Calculated properties

Formula & Symmetry & Theory & Result \\
\hline
Cr4Rh4Pt5 & I4/m & DFT (r2SCAN) & Bader volume averaged over Cr sites 9.8 Å³; Bader volume averaged over Rh sites 15.1 Å³; Bader volume averaged over Pt sites 17.0 Å³ \\
Sr$_3$Mg$_3$Al$_8$ & No. 71 & DFT (r2SCAN) & hyperbolic window width 0.00 eV; average imaginary part of the interband relative permittivity (800–2500 nm) 31 \\
Ni$_3$InSnSe$_2$ & No. 166 & DFT (r2SCAN) & plasma frequency 3.77 eV; √⟨v_F²⟩ 4.45 ×10⁵ m/s; resistivity–mean free path product (ρλ) 16.4 ×10⁻¹⁶ Ω m²; lowest plasma frequency ω$_p$ 2.62 eV; Drude plasma energy (maximum over directions) 4.22 eV; product of bulk resistivity and mean free path (ρ$_{0λ}$) along the optimal axis 13.2 ×10⁻¹⁶ Ω m² \\
CuAu$_3$In & No. 59 & DFT (r2SCAN) & DOS(E$_F$) 0.34 per eV per atom \\
Ba$_2$Pd$_2$In & No. 65 & DFT (r2SCAN) & formation energy per atom -0.6 eV atom⁻¹ \\
Cu5P & Cmmm & DFT (r2SCAN) & product of resistivity and electron mean free path along the least favourable axis 10.9 ×10⁻¹⁶ Ω m² \\
LaMg$_8$Sb$_6$ & No. 148 & r²SCAN+rVV10 & average imaginary part of the interband relative permittivity (800–2500 nm) 2.9 \\
WRe$_3$Be$_8$ & No. 156 & DFT (r2SCAN) & number of 5d electrons per tungsten atom in filled states 4.8; occupied W 5d band center relative to the Fermi level -3.41 eV; number of 5d electrons per rhenium atom in filled states 5.8; occupied Re 5d band center relative to the Fermi level -3.63 eV \\